DFT results

[DFT (PBEsol)] FSSc (space group No. 129): shear modulus (Hill average) = 67.44 GPa, Young's modulus (Hill average) = 172.2 GPa, elastic constant C11 = 205.6 GPa, elastic constant C12 = 97.34 GPa, elastic constant C13 = 80.24 GPa
[DFT (PBEsol)] CuRbSe (space group No. 194): shear modulus (Hill average) = 23.71 GPa, Young's modulus (Hill average) = 59.34 GPa, elastic constant C11 = 97.19 GPa, elastic constant C12 = 37.96 GPa, elastic constant C13 = 14.72 GPa
[PET-OMAD-S (machine-learned potential)] AgAuTa3 (space group No. 42), ordered Fmm2 structure: shear modulus (Hill average) = 61.54 GPa, Young's modulus (Hill average) = 165.9 GPa, highest zone-centre vibration of the computed cell = 182.6 cm⁻¹, energy relative to the I4mm order = -1.675 meV/atom, Poisson's ratio (Hill average) = 0.348, longitudinal speed of sound in a polycrystal = 4.013 km/s
[PET-OMat-S (machine-learned potential)] InAl3SbAs3 (space group P3m1), on the lattice of GaAl3SbAs3: shear modulus (Hill average) = 29.00 GPa, Young's modulus (Hill average) = 76.56 GPa, elastic constant C11 = 111.1 GPa, elastic constant C12 = 54.29 GPa, elastic constant C13 = 42.64 GPa, elastic constant C33 = 137.0 GPa